According to DFT-r2SCAN, the (20-1) surface of Sr2Cu2S3 (space group C2/m) (ending in Cu over S) has a Δz of surface Cu (positive away from the slab center) of -0.55 Å.
At the r2SCAN+U level, the (010) surface of nickelpicromerite (K2Ni(SO4)2·6H2O) (O termination above H) shows a Δz of surface O (positive away from the slab center) of -0.09 Å.
According to DFT-r2SCAN, the (011) surface of orthorhombic SrAg2Al5 (space group Immm) (half a plane of Sr termination above Al) has a Δz of surface Sr (positive away from the slab center) of -0.21 Å.
According to r2SCAN+rVV10, the (310) surface of monoclinic SbS2 (space group C2/m) (S termination above Sb) has a Δz of surface S (positive away from the slab center) of 0.10 Å.
At the DFT-r2SCAN level, the (10-1) surface of monoclinic AgV3O8 (space group P2_1/m) (half a plane of Ag termination above O) shows a Δz of surface Ag (positive away from the slab center) of -0.27 Å.
According to r2SCAN+U, the (010) surface of BaFeF4 (space group Cmc21) (ending in F over F and Ba) has a Δz of surface F (positive away from the slab center) of -0.06 Å.
At the r2SCAN+rVV10 level, the (100) surface of Ca3Au2Bi2 (space group Cmmm) (ending in Ca3Au2Bi2 over Ca3Au2Bi2) shows a Δz of surface Au (positive away from the slab center) of 0.12 Å and a Δz of surface Bi (positive away from the slab center) of 0.19 Å.
At the DFT-r2SCAN level, the (010) surface of orthorhombic NbW5 (space group Cmmm) (half a plane of NbW termination above 2 W) shows a Δz of surface Nb (positive away from the slab center) of -0.10 Å and a Δz of surface W (positive away from the slab center) of -0.24 Å.
According to r2SCAN+rVV10, the (101) surface of orthorhombic SnSO4 (stannous sulfate) (space group Pnma) (half a plane of Sn termination above 2 O) has a Δz of surface Sn (positive away from the slab center) of -0.68 Å.
At the DFT-r2SCAN level, the (20-1) surface of HfAu4Zn (space group C2/m) (ending in half a plane of Au2Zn over Au) shows a Δz of surface Zn (positive away from the slab center) of -0.43 Å and a Δz of surface Au (positive away from the slab center) of -0.18 Å.
According to DFT-r2SCAN, the (10-11) surface of BaPt2O6 (space group P-31m) (ending in 2 O over Pt) has a Δz of surface O (positive away from the slab center) of -0.04 Å.
According to DFT-r2SCAN, the (10-10) surface of hexagonal BaNbO3 (space group P6_3/mmc) (half a plane of Ba2O2 termination above 2 O) (remark: The ionisation energy lies outside the usual range, so it may be wrong) has a Δz of surface Ba (positive away from the slab center) of -0.24 Å and a Δz of surface O (positive away from the slab center) of -0.21 Å.
According to DFT-r2SCAN, the (010) surface of monoclinic Cs3AlO3 (space group P2_1/c) (Cs termination above Cs and O) has a Δz of surface Cs (positive away from the slab center) of -0.16 Å.
At the DFT-r2SCAN level, the (010) surface of monoclinic UO2(IO3)2 (uranyl iodate) (space group P2_1/c) (O termination above I) shows a Δz of surface O (positive away from the slab center) of 0.08 Å.
At the DFT-r2SCAN level, the (100) surface of cubic SrPt2 (space group Fd-3m) (half a plane of Sr termination above 2 Pt) shows a Δz of surface Sr (positive away from the slab center) of -0.06 Å.
According to r2SCAN+U, the (110) surface of orthorhombic Co3V2O8 (cobalt orthovanadate) (space group Cmc2_1) (O termination above half a plane of O and CoVO) has a Δz of surface O (positive away from the slab center) of 0.14 Å.
According to DFT-r2SCAN, the (110) surface of MgAg2Zn (space group Fm-3m) (ending in MgAg2Zn over MgAg2Zn) has a Δz of surface Mg (positive away from the slab center) of 0.13 Å, a Δz of surface Ag (positive away from the slab center) of -0.06 Å and a Δz of surface Zn (positive away from the slab center) of -0.09 Å.
At the DFT-r2SCAN level, the (11-1) surface of monoclinic Ca2Pt2Ga (space group C2/c) (CaGa termination above Pt) shows a Δz of surface Ca (positive away from the slab center) of -0.07 Å and a Δz of surface Ga (positive away from the slab center) of -0.15 Å.
At the DFT-r2SCAN level, the (010) surface of orthorhombic SrAgAsO4 (space group Cmcm) (half a plane of O termination above Ag) shows a Δz of surface O (positive away from the slab center) of -0.18 Å.
At the r2SCAN+rVV10 level, the (131) surface of orthorhombic PbS (lead sulfide) (space group Cmcm) (Pb termination above S) shows a Δz of surface Pb (positive away from the slab center) of -0.14 Å.
According to r2SCAN+rVV10, the (100) surface of monoclinic TeSe2 (space group C2/m) (Se termination above Te) has a Δz of surface Se (positive away from the slab center) of 0.01 Å.
At the r2SCAN+rVV10 level, the (001) surface of orthorhombic Sc2Te3 (scandium(III) telluride) (space group Fddd) (ScTe2 termination above Sc2Te2) shows a Δz of surface Sc (positive away from the slab center) of -0.39 Å and a Δz of surface Te (positive away from the slab center) of 0.10 Å.
At the DFT-r2SCAN level, the (10-1) surface of Sr5CaO6 (space group C2/m) (ending in Sr5CaO6 over Sr5CaO6) shows a Δz of surface O (positive away from the slab center) of -0.08 Å, a Δz of surface Ca (positive away from the slab center) of -0.15 Å and a Δz of surface Sr (positive away from the slab center) of 0.00 Å.
According to r2SCAN+rVV10, the (010) surface of monoclinic ZrCl4 (zirconium tetrachloride) (space group P2/c) (2 Cl termination above Zr) has a Δz of surface Cl (positive away from the slab center) of 0.02 Å.
According to DFT-r2SCAN, the (101) surface of NiIr (space group I41/amd) (ending in Ni over Ir) has a Δz of surface Ni (positive away from the slab center) of -0.11 Å.
According to r2SCAN+U, the (100) surface of Ba2Ti6O13 (space group C2/m) (ending in half a plane of O over Ba) has a Δz of surface O (positive away from the slab center) of -0.15 Å.
According to DFT-r2SCAN, the (100) surface of monoclinic AgVOF4 (space group P2_1/c) (F termination above AgO) has a Δz of surface F (positive away from the slab center) of -0.03 Å.
According to DFT-r2SCAN, the (100) surface of orthorhombic Ca3Ga3Al2 (space group Cmcm) (Ca3Ga3Al2 termination above Ca3Ga3Al2) has a Δz of surface Ca (positive away from the slab center) of 0.07 Å and a Δz of surface Al (positive away from the slab center) of -0.06 Å.
According to DFT-r2SCAN, the (010) surface of orthorhombic Zn3BeO4 (space group Pmn2_1) (O termination above Zn) has a Δz of surface O (positive away from the slab center) of -0.06 Å.
According to r2SCAN+U, the (100) surface of Mn5O8 (space group C2/m) (ending in Mn over 4 O) has a Δz of surface Mn (positive away from the slab center) of -0.51 Å.
At the DFT-r2SCAN level, the (111) surface of L21 ScPd2Al (half a plane of Al termination above Pd) shows a Δz of surface Al (positive away from the slab center) of -0.29 Å.
According to r2SCAN+U, the (0001) surface of rhombohedral SrNi2(AsO4)2 (space group R-3) (half a plane of Sr termination above O) has a Δz of surface Sr (positive away from the slab center) of -0.46 Å.